Calculated properties

Formula  System  Functional  Remark  Result
vacuum-separated HfO2 (112) slab containing 8 cation planes and constructed from the tetragonal structure (space group P42/nmc)  orientation given for a 3.6 × 3.6 × 5.2 Å bulk cell, excess oxygen bound as peroxide, 3 O per 36 Å² cell on each surface  r2SCAN+rVV10  not checked against measurements; it may have no barrier to the lower form; only metastable; the k-mesh can miss a band edge  mean IE of the two faces 7.29 eV; electron affinity referenced to the mean vacuum level of the two surfaces 4.14 eV; computed band gap E_g (counting any surface states) 3.14 eV
unsupported (100) nanosheet comprising 6 cationic layers of antipolar Pbca-Hf0.5Zr0.5O2  bare slab biaxially strained by -3%, Hf and Zr on alternating cation planes, indices based on a 10.0 × 5.2 × 5.1 Å unit cell  r2SCAN+rVV10  the same calculation in HSE06 missed its lab check; it may have no barrier to the lower form; only metastable; the k-mesh can miss a band edge  bulk-referenced ionization potential (average of the two surfaces) 8.12 eV
vacuum-separated ZrO2 (101) slab containing 8 cation planes and constructed from the non-centrosymmetric orthorhombic structure (space group Pca2_1)  37 Å² surface cell with 1 N on the positive face and 1 F on the negative, each in place of one O, polar along [001]  r2SCAN+rVV10  the same calculation in HSE06 missed its lab check; the k-mesh can miss a band edge  IE from the bulk valence band edge (P⁺ face) 6.49 eV; ionisation energy from the bulk band edge (polarisation's negative face) 7.41 eV